aqueous etching reaction in which HF acts with H$_{3}$PO$_{4}$ to split the Si–N bond of Si(NH$_{2}$)(OH)$_{2}$-NHSiH$_{3}$ (a model cluster for Si3N4), 3 further explicit waters, etchant at 1 mol/L, its parts already together, associative path by ωB97M-V/SMD//B3LYP-D4 (remark: this method missed its lab check; no saddle was found, so a constrained structure stands in for it) => ΔE$_{TS6}$ vs. isolated reactants, Si-N scission -104.4 kJ/mol